DFT results

Crystal & Symmetry & Case & Theory & Remark & Result \\
\hline
C6H11NO5 & P1 & +1% uniaxial strain along [010] & r2SCAN+D3(BJ) & - & lattice parameter a 5.377 Å; b-axis lattice constant 5.847 Å; cell length c 6.496 Å; mass density 1.608 g/cm³; mean nearest-neighbour distance 1.078 Å; shortest bond length from N to its first coordination sphere 1.035 Å \\
Cs2TiF2Br4 & C2/m & - & vdW-DF-cx & - & V/N 30.6 Å3/atom \\
tetragonal AuBGeS$_4$ & I$\bar{4}$, No. 82 & - & WC & doubtful & effective mass of electrons 0.27 m0 \\
Ni2CoAl3 & P4/mmm & - & r2SCAN & - & elastic tensor component C$_{33}$ 243.0 GPa; elastic tensor component C$_{44}$ 143.1 GPa; isotropic Poisson ratio (VRH) 0.278; aggregate compressional wave velocity V$_P$ 7.179 km s⁻¹; transverse sound velocity v$_t$ of the polycrystalline aggregate 3.981 km s⁻¹; θ$_D$^el 583.8 K \\